| Compound | Space group | Functional | Fermi-level density of states D(E$_F$) of the bulk crystal [states/(eV atom)] |
|---|---|---|---|
| Ta$_2$N | P$\bar{3}$m1 | DFT-r2SCAN | 0.380 |